How well do first-principles methods describe anyuiite (AuPb2)?

Formation energy: calculated: PET-OMAD-S (machine-learned potential) -0.072 eV/atom; PBE -0.089 eV/atom; MACE-MPA-0 (machine-learned potential) -0.075 eV/atom; r2SCAN -0.084 eV/atom | expt.: -1.5 kcal/mol, or -0.0217 eV/atom (formation enthalpy, 298 K)